In-Ga-Zn oxide (amorphous, 5:1:6 metal atomic ratio), O atom (bonded to 3 In at 2.07 to 2.16 Å), defect-free, melt-quenched sample 6 by HSE06 on r²SCAN geometries (remark: such values missed their lab check; a learned potential made the glass) => ¹⁷O QCC (C_Q) 2.98 MHz
a-GaZnO (Ga:Zn = 2:1), O atom (bonded to 2 Ga and 1 Zn; to 2 Ga and 2 Zn without the defect; 2.76 Å from the defect) at an O vacancy holding two H (charge 0; as two H on metals; the missing O was bonded to 2 Ga and 2 Zn; nearest metals Ga at 2.2 Å, Ga at 2.4 Å, Zn at 2.5 Å, Zn at 2.6 Å and Ga at 3.6 Å) by HSE06 on r²SCAN geometries (remark: such values missed their lab check; a learned potential made the glass) => ¹⁷O QCC (C_Q) -3.65 MHz
amorphous In-Ga oxide (In:Ga = 1:5), O atom (bonded to 1 In and 2 Ga; 3.06 Å from the defect) at an O vacancy (charge +2; the missing O was bonded to 1 In and 2 Ga; nearest metals Ga at 2.2 Å, In at 2.3 Å, Ga at 2.7 Å, Ga at 2.9 Å and Ga at 3.3 Å) by LAK on r²SCAN geometries (remark: such values missed their lab check; a learned potential made the glass) => ¹⁷O QCC (C_Q) 6.31 MHz
amorphous In-Ga-Zn oxide (In:Ga:Zn = 1:1:2), O atom (bonded to 2 Ga and 1 Zn; 2.91 Å from the defect) at an O vacancy holding one H (charge -1; as H on metal; the missing O was bonded to 2 Ga and 1 Zn; nearest metals Ga at 1.5 Å, Ga at 1.7 Å, Zn at 2.1 Å, Zn at 3.2 Å and Zn at 3.4 Å) by LAK on r²SCAN geometries (remark: such values missed their lab check; a learned potential made the glass; metals trap two of the electrons, and in HSE06 such forms are almost never as stable as charge +1) => ¹⁷O QCC (C_Q) 4.86 MHz
In-Ga-Zn oxide (amorphous, 10:1:1 metal atomic ratio), O atom (bonded to 3 In; 1.51 Å from the defect) at interstitial H (charge +1; as a hydroxyl; nearest metals In at 2.6 Å, In at 2.6 Å, Zn at 2.7 Å, In at 2.8 Å and In at 3.3 Å) by r²SCAN (remark: such values missed their lab check; a learned potential made the glass) => ¹⁷O QCC (C_Q) -3.42 MHz, asymmetry parameter of the nuclear quadrupole interaction 0.83
amorphous In-Ga-Zn oxide (In:Ga:Zn = 2:1:3), O atom (bonded to 1 In, 1 Ga and 2 Zn; to 1 In, 1 Ga and 1 Zn without the defect; 3.12 Å from the defect) at an O vacancy holding two H (charge +2; as one H on metal and a hydroxyl; the missing O was bonded to 1 Ga and 3 Zn; nearest metals Zn at 1.9 Å, Zn at 2.0 Å, Zn at 2.3 Å, Ga at 3.1 Å and Zn at 3.4 Å) by r²SCAN (remark: such values missed their lab check; a learned potential made the glass) => ¹⁷O QCC (C_Q) -3.64 MHz, asymmetry parameter of the nuclear quadrupole interaction 0.85
a-InGaO (In:Ga = 1:2), O atom (bonded to 2 In and 1 Ga; 3.54 Å from the defect) at interstitial H (charge -1; as H on metal; nearest metals In at 1.9 Å, In at 2.0 Å, Ga at 3.2 Å, Ga at 3.2 Å and In at 3.5 Å) by LAK on r²SCAN geometries (remark: such values missed their lab check; a learned potential made the glass; usually not the lowest form at this charge; includes a lasting rearrangement of the glass) => ¹⁷O QCC (C_Q) 4.74 MHz
amorphous In-Ga oxide (In:Ga = 2:1), O atom (bonded to 3 In and 1 Ga; 2.97 Å from the defect) at an O vacancy (charge +2; the missing O was bonded to 2 In and 1 Ga; nearest metals In at 2.2 Å, In at 2.2 Å, Ga at 2.9 Å, In at 3.1 Å and Ga at 3.2 Å) by HSE06 on r²SCAN geometries (remark: such values missed their lab check; a learned potential made the glass) => ¹⁷O QCC (C_Q) -1.33 MHz
a-InZnO (In:Zn = 2:1), O atom (bonded to 3 In and 1 Zn at 2.08 to 2.24 Å), defect-free, melt-quenched sample 4 by r²SCAN (remark: such values missed their lab check; a learned potential made the glass) => ¹⁷O QCC (C_Q) -3.28 MHz, asymmetry parameter of the nuclear quadrupole interaction 0.70
amorphous In-Ga-Zn oxide (In:Ga:Zn = 2:3:1), O atom (of a hydroxyl; neighbours Ga at 1.96 Å (which has 5 O), Ga at 2.09 Å (5 O), In at 2.19 Å (6 O); H at 0.989 Å; 0.99 Å from the defect) at interstitial H (charge +1; as a hydroxyl; nearest metals Ga at 2.6 Å, Ga at 2.6 Å, In at 2.7 Å, Zn at 2.8 Å and Ga at 2.8 Å) by HSE06 on r²SCAN geometries (remark: such values missed their lab check; a learned potential made the glass; includes a lasting rearrangement of the glass) => ¹⁷O QCC (C_Q) -4.76 MHz, asymmetry parameter of the nuclear quadrupole interaction 0.40
In-Ga-Zn oxide (amorphous, 3:1:2 metal atomic ratio), O atom (bonded to 1 In, 1 Ga and 2 Zn; to 2 In, 1 Ga and 1 Zn without the defect; 3.15 Å from the defect) at interstitial H (charge -1; as a hydroxyl; nearest metals Zn at 2.4 Å, Zn at 2.5 Å, Ga at 2.9 Å, Ga at 3.2 Å and In at 3.3 Å) by LAK on r²SCAN geometries (remark: such values missed their lab check; a learned potential made the glass; it may ionize in a larger cell; metals trap two of the electrons, and in HSE06 such forms are almost never as stable as charge +1; includes a lasting rearrangement of the glass) => ¹⁷O QCC (C_Q) -3.08 MHz
a-GaZnO (Ga:Zn = 5:1), O atom (bonded to 2 Ga and 1 Zn; 2.94 Å from the defect) at an O vacancy holding one H (charge -1; as H on metal; the missing O was bonded to 3 Ga; nearest metals Ga at 1.8 Å, Ga at 1.8 Å, Ga at 1.9 Å, Zn at 3.6 Å and Ga at 3.6 Å) by HSE06 on r²SCAN geometries (remark: such values missed their lab check; a learned potential made the glass; metals trap two of the electrons) => ¹⁷O QCC (C_Q) 5.80 MHz
In-Ga-Zn oxide (amorphous, 1:4:1 metal atomic ratio), O atom (bonded to 1 In, 2 Ga and 1 Zn at 1.88 to 2.19 Å), defect-free, melt-quenched sample 7 by r²SCAN (remark: such values missed their lab check; a learned potential made the glass) => ¹⁷O QCC (C_Q) -2.98 MHz, asymmetry parameter of the nuclear quadrupole interaction 0.87
glassy Ga2O3, O atom (bonded to 3 Ga at 1.84 to 2.03 Å), defect-free, melt-quenched sample 7 by HSE06 on r²SCAN geometries (remark: such values missed their lab check; a learned potential made the glass) => ¹⁷O QCC (C_Q) 5.48 MHz
In-Ga-Zn oxide (amorphous, 1:3:6 metal atomic ratio), O atom (bonded to 1 Ga and 2 Zn at 1.83 to 1.96 Å), defect-free, melt-quenched sample 6 by r²SCAN (remark: such values missed their lab check; a learned potential made the glass) => ¹⁷O QCC (C_Q) 3.37 MHz, asymmetry parameter of the nuclear quadrupole interaction 0.64
In-Ga-Zn oxide (amorphous, 2:1:2 metal atomic ratio), O atom (bonded to 2 In and 2 Zn; 3.42 Å from the defect) at an O vacancy holding two H (charge 0; as two H on metals; the missing O was bonded to 3 In and 1 Zn; nearest metals In at 2.0 Å, Zn at 2.1 Å, In at 2.2 Å, In at 2.3 Å and Zn at 3.6 Å) by HSE06 on r²SCAN geometries (remark: such values missed their lab check; a learned potential made the glass) => ¹⁷O QCC (C_Q) 2.40 MHz
a-InZnO (In:Zn = 5:1), O atom (bonded to 4 In; to 3 In without the defect; 2.89 Å from the defect) at interstitial H (charge -1; as H on metal; nearest metals Zn at 1.8 Å, In at 2.0 Å, In at 3.3 Å, In at 3.3 Å and In at 3.4 Å) by r²SCAN (remark: such values missed their lab check; a learned potential made the glass; usually not the lowest form at this charge) => ¹⁷O QCC (C_Q) 3.14 MHz, asymmetry parameter of the nuclear quadrupole interaction 0.40
amorphous InGaZnO4 (cooled at 3 K/ps), O atom (bonded to 3 In and 1 Ga; 3.03 Å from the defect) at an O vacancy holding one H (charge -1; as H on metal; the missing O was bonded to 1 In, 1 Ga and 1 Zn; nearest metals Ga at 1.6 Å, In at 1.9 Å, Zn at 1.9 Å, Ga at 3.2 Å and In at 3.5 Å) by LAK on r²SCAN geometries (remark: such values missed their lab check; a learned potential made the glass; metals trap two of the electrons, and in HSE06 such forms are almost never as stable as charge +1; includes a lasting rearrangement of the glass) => ¹⁷O QCC (C_Q) 3.32 MHz
In-Ga-Zn oxide (amorphous, 5:1:3 metal atomic ratio), O atom (bonded to 2 Ga and 2 Zn; 2.86 Å from the defect) at an O vacancy holding one H (charge +1; as H on metal; the missing O was bonded to 3 In and 1 Zn; nearest metals Zn at 1.9 Å, In at 2.1 Å, In at 2.2 Å, In at 2.8 Å and Zn at 3.0 Å) by r²SCAN (remark: such values missed their lab check; a learned potential made the glass) => ¹⁷O QCC (C_Q) 1.49 MHz, asymmetry parameter of the nuclear quadrupole interaction 0.41
glassy In2O3, O atom (bonded to 4 In at 2.10 to 2.19 Å), defect-free, melt-quenched sample 7 by HSE06 on r²SCAN geometries (remark: such values missed their lab check; a learned potential made the glass) => ¹⁷O QCC (C_Q) -1.69 MHz
amorphous In-Ga-Zn oxide (In:Ga:Zn = 3:2:1), O atom (bonded to 2 In and 2 Ga; 3.96 Å from the defect) at an O vacancy holding one H (charge -1; as H on metal; the missing O was bonded to 2 In and 1 Ga; nearest metals In at 1.9 Å, In at 2.1 Å, Ga at 2.4 Å, Ga at 3.3 Å and Ga at 3.4 Å) by LAK on r²SCAN geometries (remark: such values missed their lab check; a learned potential made the glass; it may ionize in a larger cell; metals trap two of the electrons, and in HSE06 such forms are almost never as stable as charge +1) => ¹⁷O QCC (C_Q) 2.14 MHz
a-GaZnO (Ga:Zn = 1:5), O atom (bonded to 1 Ga and 2 Zn; 2.30 Å from the defect) at interstitial H (charge -1; as H on metal; nearest metals Zn at 1.6 Å, Zn at 1.7 Å, Zn at 3.1 Å, Zn at 3.5 Å and Ga at 3.5 Å) by r²SCAN (remark: such values missed their lab check; a learned potential made the glass; usually not the lowest form at this charge; includes a lasting rearrangement of the glass) => ¹⁷O QCC (C_Q) 3.89 MHz, asymmetry parameter of the nuclear quadrupole interaction 0.14
a-InGaO (In:Ga = 3:1), O atom (bonded to 3 In at 2.05 to 2.18 Å), defect-free, melt-quenched sample 8 by HSE06 on r²SCAN geometries (remark: such values missed their lab check; a learned potential made the glass) => ¹⁷O QCC (C_Q) 5.72 MHz
In-Ga-Zn oxide (amorphous, 4:1:1 metal atomic ratio), O atom (bonded to 3 In and 1 Zn; to 2 In and 1 Zn without the defect; 3.60 Å from the defect) at an O vacancy holding two H (charge +2; as one H on metal and a hydroxyl; the missing O was bonded to 4 In; nearest metals In at 2.1 Å, In at 2.3 Å, In at 2.5 Å, In at 2.6 Å and Ga at 3.3 Å) by LAK on r²SCAN geometries (remark: such values missed their lab check; a learned potential made the glass) => ¹⁷O QCC (C_Q) 3.30 MHz
a-GaZnO (Ga:Zn = 1:1), O atom (bonded to 2 Ga and 1 Zn; to 2 Ga and 2 Zn without the defect; 2.76 Å from the defect) at an O vacancy holding two H (charge +2; as one H on metal and a hydroxyl; the missing O was bonded to 2 Ga and 1 Zn; nearest metals Ga at 1.5 Å, Zn at 2.4 Å, Ga at 2.5 Å, Zn at 3.1 Å and Zn at 3.3 Å) by r²SCAN (remark: such values missed their lab check; a learned potential made the glass) => ¹⁷O QCC (C_Q) 4.63 MHz, asymmetry parameter of the nuclear quadrupole interaction 0.42
a-GaZnO (Ga:Zn = 1:2), O atom (bonded to 1 Ga and 2 Zn; 3.13 Å from the defect) at an O vacancy holding two H (charge 0; as two H on metals; the missing O was bonded to 1 Ga and 3 Zn; nearest metals Ga at 1.7 Å, Zn at 2.2 Å, Zn at 2.4 Å, Zn at 2.5 Å and Zn at 3.3 Å) by r²SCAN (remark: such values missed their lab check; a learned potential made the glass; includes a lasting rearrangement of the glass) => ¹⁷O QCC (C_Q) 4.75 MHz, asymmetry parameter of the nuclear quadrupole interaction 0.31
amorphous In-Ga-Zn oxide (In:Ga:Zn = 3:1:1), O atom (bonded to 1 In, 1 Ga and 1 Zn; 2.53 Å from the defect) at an O vacancy (charge +2; the missing O was bonded to 2 In and 1 Ga; nearest metals Ga at 1.7 Å, In at 2.1 Å, In at 2.3 Å, In at 3.2 Å and Ga at 3.3 Å) by r²SCAN (remark: such values missed their lab check; a learned potential made the glass) => ¹⁷O QCC (C_Q) 4.94 MHz, asymmetry parameter of the nuclear quadrupole interaction 0.17
a-InZnO (In:Zn = 1:5), O atom (bonded to 2 In and 2 Zn; 3.10 Å from the defect) at an O vacancy (charge +2; the missing O was bonded to 2 In and 2 Zn; nearest metals In at 2.4 Å, In at 2.5 Å, Zn at 2.6 Å, Zn at 2.6 Å and Zn at 3.4 Å) by r²SCAN (remark: such values missed their lab check; a learned potential made the glass) => ¹⁷O QCC (C_Q) 2.66 MHz, asymmetry parameter of the nuclear quadrupole interaction 0.04
In-Ga-Zn oxide (amorphous, 1:1:4 metal atomic ratio), O atom (bonded to 2 In, 1 Ga and 1 Zn at 1.84 to 2.17 Å), defect-free, melt-quenched sample 6 by r²SCAN (remark: such values missed their lab check; a learned potential made the glass) => ¹⁷O QCC (C_Q) -2.24 MHz, asymmetry parameter of the nuclear quadrupole interaction 0.18
In-Ga-Zn oxide (amorphous, 1:2:1 metal atomic ratio), O atom (neighbours Ga at 1.85 Å (which has 4 O), Ga at 1.87 Å (4 O), Zn at 1.94 Å (3 O); 2.62 Å from the defect) at an O vacancy (charge 0; the missing O was bonded to 2 In, 1 Ga and 1 Zn; nearest metals Zn at 1.7 Å, In at 2.1 Å, In at 2.1 Å, Ga at 2.5 Å and In at 3.3 Å) by HSE06 on r²SCAN geometries (remark: such values missed their lab check; a learned potential made the glass; the sign means little, as η is near 1) => ¹⁷O QCC (C_Q) 4.66 MHz, asymmetry parameter of the nuclear quadrupole interaction 0.96
a-InGaO (In:Ga = 1:1), O atom (bonded to 1 In and 2 Ga; 2.82 Å from the defect) at an O vacancy holding one H (charge -1; as H on metal; the missing O was bonded to 1 In and 3 Ga; nearest metals In at 1.5 Å, Ga at 1.7 Å, Ga at 2.1 Å, Ga at 2.7 Å and Ga at 3.0 Å) by HSE06 on r²SCAN geometries (remark: such values missed their lab check; a learned potential made the glass; metals trap two of the electrons, and in HSE06 such forms are almost never as stable as charge +1; includes a lasting rearrangement of the glass) => ¹⁷O QCC (C_Q) 6.46 MHz
amorphous In-Ga-Zn oxide (In:Ga:Zn = 1:3:2), O atom (bonded to 1 Ga and 2 Zn; 3.50 Å from the defect) at an O vacancy holding one H (charge -1; as H on metal; the missing O was bonded to 2 Ga and 1 Zn; nearest metals Ga at 1.5 Å, Ga at 1.6 Å, Zn at 2.0 Å, Ga at 3.5 Å and Zn at 3.5 Å) by r²SCAN (remark: such values missed their lab check; a learned potential made the glass; metals trap two of the electrons, and in HSE06 such forms are almost never as stable as charge +1) => ¹⁷O QCC (C_Q) 4.54 MHz, asymmetry parameter of the nuclear quadrupole interaction 0.79